Calculated properties

| Formula | Space group | Case | Functional | Remark | Result |
|---|---|---|---|---|---|
| InAl7N8 | Cm | Pt atom occupying an In lattice site (Pt(In)), ordered phase of the alloy | r²SCAN | - | d_min(Pt–N), q = +3 1.93 angstrom; Pt off-site displacement, q = +3 0.09 angstrom; d_min(Pt–N), q = +2 1.98 angstrom; Pt off-site displacement, q = +2 0.14 angstrom; d_min(Pt–N), q = 0 2.09 angstrom; Pt off-site displacement, q = 0 0.07 angstrom |
| SiO2 (silicon(IV) oxide) | P4_12_12 | α-cristobalite type, shear plane (010), shear direction [100], other stresses relaxed to zero | r²SCAN | past the first instability in r2SCAN | τ_true at shear strain γ = 56% 17.0 GPa |
| 5-atom Mg cluster on the bare InP(110) surface | - | before reaction with the surface | rev-vdW-DF2 | the same calculation in r2SCAN+rVV10 missed its lab check; a larger cell may hold a lower, longer shape; the flat form isn't level | energy of the non-flat (heaped or upright) geometry referenced to the flat-lying geometry 0.70 eV |
| a-InGaZnO (In:Ga:Zn = 5:1:6) | - | Zn atom (bonded to 4 O; 3.90 Å from the defect) at an O vacancy with one H 3.3 Å away (charge -1; as H on metal; the missing O was bonded to 2 In and 2 Zn; the metals nearest to the vacant site are In at 1.6 Å, Zn at 1.8 Å, Zn at 2.0 Å, Zn at 2.3 Å and Zn at 3.6 Å) | r²SCAN | not checked against measurements; a learned potential made the glass; it may ionize in a larger cell; metals trap two of the electrons, and in HSE06 such forms are almost never as stable as charge +1; without the cell's charged background, about 0.2 eV higher per unit of positive charge; with the core hole its sign may differ | Zn 1s binding energy shift in the initial-state approximation, relative to the Zn mean in the pristine film -0.22 eV; Zn 1s binding energy shift in the initial-state approximation, relative to the same atom without the defect 0.09 eV |
| copper-doped ZnTe (F-43m) with a dopant concentration of 5.6×10²⁰ atoms/cm³ (3.12% of the zinc replaced) | - | periodic doping, neutral charge state, lattice vectors held at pristine r2SCAN+rVV10 values, SOC off | r²SCAN | not checked against measurements | doped-to-undoped band velocity ratio at the Fermi surface, corrected for supercell band folding 0.92; fraction of spectral weight remaining in the unfolded band at the Fermi surface (FS) 74 %; projection of the band onto Cu atoms at the Fermi surface 15 %; contribution of the replaced host atom to the band at the Fermi surface before doping 0.5 % |
| cubic yttrium sesquioxide | - | N-Al pair (N(O)–Al(Y)), charge +3, C1 symmetry, local vibrational mode: the 6th highest of 6 | r²SCAN | may lie within the host's longitudinal optical band | fractional contribution of the defect's nitrogen atom to the kinetic energy of the mode 0.31; squared amplitude of the normalised mass-weighted eigenvector on one O atom at a distance of 1.51 Å from the defect N 0.13; squared amplitude of the normalised mass-weighted eigenvector on one O atom at a distance of 1.48 Å from the defect N 0.12; squared amplitude of the normalised mass-weighted eigenvector on one O atom at a distance of 1.78 Å from the defect Al 0.09; fractional contribution of the defect's aluminum atom to the kinetic energy of the mode 0.08; squared amplitude of the normalised mass-weighted eigenvector on one O atom at a distance of 1.76 Å from the defect Al 0.03 |
| baddeleyite-type hafnium(IV) oxide | - | Cu-Al pair (Cu(i)–Al(Hf)), lowest formation energy configuration for each q | HSE06 | the supercell may bias an open shell's anisotropy; not checked against measurements | ΔE_f (q = +1, E_F = E_VBM) at a hydrostatic volume change ΔV/V_0 = -1.5% 6 meV; ΔE_f (q = +1, E_F = E_VBM) at a hydrostatic volume change ΔV/V_0 = +1.5% -16 meV; formation energy at -2% (001) biaxial strain relative to the unstrained crystal, charge state +1, Fermi level at the valence band maximum -203 meV; formation energy at +2% (001) biaxial strain relative to the unstrained crystal, charge state +1, Fermi level at the valence band maximum 30 meV; change in defect formation energy at -1% strain under uniaxial stress along [100], charge state +1, Fermi level at the VBM -24 meV; change in defect formation energy at +1% strain under uniaxial stress along [100], charge state +1, Fermi level at the VBM 18 meV |
| the aqueous cleavage of the Hf-O bond of Hf(OH)2F-OHf(OH)3 (a cluster model of HfO2) by H2O2 (keeping its O-O bond) | - | 3 further explicit waters, etchant at 1 mol/L, a path on which the metal first binds the new group | ωB97M-V/SMD//B3LYP-D4 | this method missed its lab check; includes the metal's uptake of water; the metal may hold too few waters; forms with a further bridge, which can be much lower, were left out | third-intermediate free energy relative to infinitely separated reactants (non-water ligand added to the metal, bond still intact, T = 25 °C) -133.9 kJ mol⁻¹; TS4 Gibbs energy ΔG referenced to the separate reactants at 25 °C (Hf–O bond rupture) -70.6 kJ mol⁻¹; Gibbs free energy of the product complex relative to the separated reactants at 25 °C -93.1 kJ mol⁻¹ |
| gas-phase oxidative addition Ru(cymene) + HF → RuH(cymene)F | - | cymene: p-cymene | ωB97X-D3(BJ) | - | Hirshfeld charge at the Ru center of the product 0.37 e |
| H:Si(001)-2×1 | - | reaction GaCH3(g) + H* → GaH(CH3)* (insertion in a surface bond) at a surface Ge atom next to Ge, slab area 2.36 nm² per cell | RPBE//r2SCAN+rVV10 | not checked against measurements | adsorption energy E_ads of the reactant (negative = exothermic) -0.03 eV; reaction energy relative to the separated reactants -0.85 eV |
| clean Rh(111) | - | ordered monolayer of the thiol C2H6S (R-SH → RS* + ½ H2, R = ethyl) | optB88-vdW on rev-vdW-DF2 geometries | not checked against measurements; a small difference, which magnifies errors | differential reaction energy per molecule from 4.02 to 4.60 molecules/nm² (negative = favorable) -1.8 eV; differential reaction energy per molecule from 4.60 to 5.36 molecules/nm² (negative = favorable) -1.5 eV |
| solution-phase oxidation of the Si-Si linkage of SiH3-SiH3 (a molecular cluster representing silicon) by HO2⁻ in water | - | multistep oxidation in 1 M etchant with 6 extra explicit solvent waters | ωB97M-V/SMD//B3LYP-D4 | this method missed its lab check; the change with temperature is unreliable | Gibbs free energy barrier at 80 °C (largest rise from the reactants or any preceding minimum) 72.1 kJ mol⁻¹; common logarithm of the transition-state theory (TST) rate per bond per second in 1 molar etchant at 80 °C 2.2 |
| Sc(Me-amd)Cp2 adsorbed on Sc/Si-terminated ScSi(010) (axes c < a < b) | - | Me-amd: N,N'-dimethylacetamidinate | r2SCAN+rVV10//rev-vdW-DF2 | the same calculation in rev-vdW-DF2 missed its lab check; an adsorbate's ring lies on the surface, and has nearly left its metal; some starts fell apart, so it may be short-lived | energy of adsorption (negative = exothermic) -2.67 eV; E_f (vs. Sc(s), CH4(g), NH3(g), H2(g)) 11.60 eV |
| dissociation of adsorbed Ta(CH3)(NH)Cl2 to adsorbed Ta(NH)Cl2 and CH3 on N-terminated ε-TaN(10-11) | - | - | harmonic transition-state theory on rev-vdW-DF2 | this method missed its lab check on barriers; the barrier may be far too high, as the path may not begin at the reactant's lowest pose; DFT didn't follow the whole path | log10 of the forward rate constant in s⁻¹ at 200 °C 6.5; log10 of the forward rate constant in s⁻¹ at 300 °C 7.6; log10 of the forward rate constant in s⁻¹ at 400 °C 8.3; log10 of the site-normalized backward rate constant in s⁻¹ at unit coverages, 300 °C 1.7 |
| H diffusion along the Σ7 (321)[-111] symmetric tilt grain boundary in fcc Ir | - | - | r²SCAN | this method missed its lab check | Arrhenius activation energy for diffusion along [-111], including any point-defect formation term 0.21 eV; Arrhenius activation energy for diffusion along [1-45], including any point-defect formation term 0.40 eV; change in diffusion activation energy from bulk to boundary (direction of lowest activation energy) -0.09 eV; effective boundary activation energy with segregation, Q_gb + E_seg, minus the bulk activation energy (lowest-Q direction) -0.84 eV |
| Al2O3/Al0.25Ga0.75N(0001) | - | O atom (bonded to 4 Al at 1.88 to 2.17 Å; 2.4 Å from the defect's centre; 3.2 Å into the amorphous Al2O3 from the interface at the N face (000-1) of Al0.25Ga0.75N) at an O vacancy (charge 0; 1.7 Å into the amorphous Al2O3 from the interface at the N face (000-1) of Al0.25Ga0.75N) in a stack | PBEsol ΔSCF on HSE06 geometries | atoms' shifts narrowly missed their lab check; one small model of the interface; the glass has partly ordered; atoms move off their sites; a bond of the stack has broken | E_B(O 1s, with defect) − E_B(O 1s, same atom without defect) 0.66 eV; initial-state component of the O 1s CLS vs. the same atom in the defect-free cell 0.85 eV; contribution of final-state screening to the oxygen 1s XPS shift compared with the same atom without the defect -0.19 eV |
| fluorinated monoclinic ZrO2(-111), with 18.0 F per nm² | - | band of the antisymmetric Zr-F stretch of F bonded to three Zr (mixed with the Zr-F stretch of F bonded to two Zr; one mode per cell), supercell cross-section 1.3 nm² | r2SCAN+rVV10 | - | mean bond distance of the stretching bonds 2.080 angstrom; Cartesian harmonic force constant k coupling the two atoms along their bond 9.1 eV/Å²; band composition (share of the assigned motion) 49 % |
| aniline adsorbed on fluorinated wurtzite ZnO(0001), with 5.6 bridging F per nm² | - | intact molecule, surface coverage 0.92 nm^-2 | r2SCAN+rVV10 | the slab has an unscreened polarization field; a bond of the surface opens | distortion energy of the surface on adsorption 1.09 eV; E(adsorbate in adsorbed geometry) − E(relaxed free adsorbate) 0.08 eV; interaction energy (E_int) of the distorted fragments, adsorbate and surface -3.31 eV; nonlocal correlation contribution to the adsorption energy (dispersion) -0.56 eV |
| gas-phase oxidative addition Ru(PhEt) + SiHCl3 → RuH(SiCl3)(PhEt) | - | PhEt: ethylbenzene | ωB97X-V | - | Hirshfeld stockholder charge of the first reactant's ruthenium atom 0.20 e |
| Ti2AlC | P6_3/mmc | interstitial Zn diffusion | r²SCAN | not checked against measurements | migration energy in the (001) plane 0.36 eV; upper limit on the migration energy for diffusion in all three dimensions 7.11 eV; highest saddle-point energy along the Zn diffusion path relative to bulk Zn 0.80 eV |
| Nb(NH2)Cl4 + NH3 → Nb(NH2)2Cl3 + HCl protolysis transition state in the gas phase | - | singlet-state reaction | ωB97X-D3(BJ) | - | r_H–Cl (forming bond) 1.35 angstrom; MBO of the forming H–Cl bond 0.81 |
| Ga7AlAs8 | F-43m | Cu atom occupying a Ga lattice site (Cu(Ga)), atomically ordered alloy, substitution at the 4a Wyckoff site, 4 neighbouring As atoms, average site–As distance 2.46 Å | HSE06 | a further charge may be stable; this method missed its lab check | maximum stable charge state, q_max 0.00 e; minimum stable charge state -2 e |
| dissociation of adsorbed CNH into CN* and H* on Al-terminated Ni2Al3(10-11) | - | - | RPBE//rev-vdW-DF2 | not checked against measurements | reaction energy with each species adsorbed separately -0.12 eV |
| Si–N bond cleavage in the silicon nitride cluster model Si(NH2)F2-NHSiH3 by HF with HCl in aqueous solution | - | with 3 extra water molecules treated explicitly, 1 mol L⁻¹ preassembled etchant, via an associative pathway | DLPNO-CCSD(T)/CBS//B3LYP-D4 plus ωB97M-V/SMD solvation | this method missed its lab check; the change with temperature is unreliable; probably overstates the barrier, as another protonated group would leave first; ωB97M-V's Si-N barriers are far below those from measured etch rates | log10 of the reaction rate per bond in 1/s from the Eyring equation at 80 °C with the preassociated etchant complex at 1 M 3.7 |
| amorphous Al2O3 on amorphous InGaZnO4 | - | O atom (bonded to 1 S at 1.62 Å and 2 Al at 1.81 to 1.95 Å; bonded to the added S; 3.8 Å into the amorphous Al2O3 from the interface) at an O vacancy with added S (charge +4; 5.3 Å into the amorphous Al2O3 from the interface) in a stack | r2SCAN ΔSCF on HSE06 geometries | atoms' shifts narrowly missed their lab check; one small model of the interface; includes a wider rearrangement of the stack; atoms move off their sites; a final state kept from drawing electrons into an empty level | ΔBE(O 1s) vs. the interior mean of defect-free amorphous Al2O3 3.47 eV |
| one Cd atom on free-standing monolayer h-BN with a 21.8° tilt boundary of pentagons and heptagons, with N-N bonds | - | - | HSE06+rVV10 on r2SCAN+rVV10 geometries | the same calculation in r2SCAN+rVV10 missed its lab check | binding strength at the deepest site, measured from the isolated atom (positive if bound) 0.20 eV; ΔE_TS for atom permeation, referenced to the gas-phase atom 5.25 eV; ΔE_min (ref. adatom on pristine sheet) -0.04 eV; transition-state energy for passing through the sheet, relative to an adatom on the pristine sheet 5.42 eV |
| thermal ALD of MoSi2 on Mo/Si-terminated tetragonal MoSi2(110) from Mo(N(CH3)2)4, then Si2Cl6, then H2 | - | doses: 10 Pa for 2 s then 100 Pa for 10 s then 100 Pa for 10 s, with 5 s purges | a mean-field microkinetic model on rev-vdW-DF2 (worse than guessing on published processes) | this model missed its lab check; growth from the precursor alone may be false; the model has no sink for the precursor's carbon, so any that stays limits growth; some by-products' volatility is assumed; self-limited growth, with solid SiC favoured; the precursor alone deposits more if its residues can form a compound; growth that counts as self-limited may still rise with the dose | net per-cycle Mo growth at 300 °C 4.3 atoms/nm²; net per-cycle Si growth at 300 °C 8.6 atoms/nm² |
| a regular Si-O bond near the interface of SiO2 on Si(001) | - | 0.7 Å into the amorphous SiO2 from interface 1, total charge 0, reaction: among the atoms of Si-O + HF, a step that breaks F-H and forms Si-F and O-H | RPBE | one path at one site in one model; a more direct path may be much lower; not checked against measurements | E_TS relative to neutral site + HF(g) 1.45 eV |
| free-standing (-111) slab of monoclinic (P21/c) Hf0.5Zr0.5O2 with 3 cation layers | - | Hf and Zr on alternate atomic planes, top and bottom surfaces each with 4 × (2 F in place of one O) per 44 Å² cell | r2SCAN+rVV10 | not checked against measurements | mean bond length of oxygen with 3 cation neighbours on the face of higher vacuum level E_vac 2.06 angstrom; mean Bader charge q_B of oxygen with 3 cation neighbours at the face where the vacuum level is higher -1.25 e; mean bond length of oxygen with 4 cation neighbours on the face of higher vacuum level E_vac 2.20 angstrom; mean Bader charge q_B of oxygen with 4 cation neighbours at the face where the vacuum level is higher -1.32 e |
| surface reaction Al(N(CH3)2)3F(ads) → Al(N(CH3)2)2F(ads) + N(CH3)2(ads) on RuAl(110) with mixed Al/Ru termination | - | - | harmonic transition-state theory on RPBE//rev-vdW-DF2 | - | log10 of the forward rate constant in s⁻¹ at 200 °C 10.4; log10 of the forward rate constant in s⁻¹ at 300 °C 10.8; log10 of the forward rate constant in s⁻¹ at 400 °C 11.0; log10 of the site-normalized backward rate constant in s⁻¹ at unit coverages, 300 °C 3.5 |
| a-InGaZnO (In:Ga:Zn = 3:1:1) | - | Ga atom (bonded to 5 O; to 6 O without the defect; 2.26 Å from the defect) at an O vacancy (charge 0; the missing O was bonded to 1 In and 2 Ga; nearest metals In at 1.4 Å, Ga at 1.8 Å, Ga at 2.3 Å, In at 3.5 Å and In at 3.5 Å) | HSE06 on r2SCAN geometries | such values missed their lab check; a learned potential made the glass; it may ionize in a larger cell | ⁷¹Ga NMR quadrupolar coupling parameter C_Q 19.7 MHz |
| reaction Sc(Me-amd)3* → Sc(CH3NC(CH3)NCH2)(Me-amd)2* + H* on Al/Sc-terminated Al3Sc(111) precovered with 2.0 Me-amd per nm² | - | 2.03 nm² cell, Me-amd: N,N'-dimethylacetamidinate | optB88-vdW//rev-vdW-DF2 | the same calculation in rev-vdW-DF2 missed its lab check on clean surfaces' barriers; the layer rearranges into a higher form than its reference, and a lower one may exist | E_TS − E_IS, with the adsorbed reactant as initial state 0.95 eV |